DFT results

B2GP-PLYP-D3(BJ)//ωB97X-D3(BJ) gives the electron-induced ion-pair dissociation of gaseous FeF(CO) into CO⁺ and FeF⁻ (remark: not checked against measurements; spin-contaminated) a reaction threshold energy from thermochemistry at 0 K of 14.18 eV.
B2GP-PLYP-D3(BJ)//ωB97X-D3(BJ) predicts that the gas-phase dissociative ionization e⁻ + Hf(OMe)4 → Hf(OMe)3⁺ + OCH3 + 2 e⁻ (remark: not checked against measurements) has a reaction threshold energy from thermochemistry at 0 K of 11.06 eV.
r²SCAN-D4//ωB97X-D3(BJ) gives the dipolar dissociation (DD) channel e⁻ + CrOF → O⁻ + [CrF]⁺ + e⁻ (gas phase) (remark: not checked against measurements) a reaction threshold energy from thermochemistry at 0 K of 12.24 eV.
B2GP-PLYP-D3(BJ)//ωB97X-D3(BJ) predicts that the gas-phase ion-pair formation e⁻ + ZrCl(OMe) → ZrCl⁺ + OCH3⁻ + e⁻ (remark: not checked against measurements; a ground state's spin is unsure) has a reaction threshold energy from thermochemistry at 0 K of 10.35 eV.
r²SCAN-D4//ωB97X-D3(BJ) predicts that H-atom loss on electron ionization of gaseous GeHF3 (products: GeF3⁺ + H + 2 e⁻) (remark: not checked against measurements) has a reaction threshold energy from thermochemistry at 0 K of 13.66 eV.
B2GP-PLYP-D3(BJ)//ωB97X-D3(BJ) predicts that the gas-phase dissociative ionization e⁻ + PHBr2 → PBr2 + H⁺ + 2 e⁻ (remark: not checked against measurements) has a reaction threshold energy from thermochemistry at 0 K of 16.52 eV.
CCSD(T)//ωB97X-D3(BJ) predicts that the gas-phase ion-pair formation e⁻ + RhF(CO)3 → RhF(CO)2⁻ + CO⁺ + e⁻ (remark: not checked against measurements) has a reaction threshold energy from thermochemistry at 0 K of 13.20 eV.
B2GP-PLYP-D3(BJ)//ωB97X-D3(BJ) predicts that the gas-phase dissociative electron attachment e⁻ + SiMe3(SMe) → SiMe3 + SMe⁻ (remark: not checked against measurements) has a reaction threshold energy from thermochemistry at 0 K of 2.08 eV.